Simulation summary

r2SCAN+rVV10 predicts that MoS2 (P63/mmc, no. 194) (2H polytype, in shear on (10-10) along [-12-10], other stresses relaxed) (remark: past the first instability in r2SCAN+rVV10) has a d(Mo–S) of the most stretched bond at shear strain γ = 17.5% of 2.472 Å, a d(Mo–S) of the most stretched bond at shear strain γ = 21% of 2.483 Å and a d(Mo–S) of the most stretched bond at shear strain γ = 24.5% of 2.492 Å.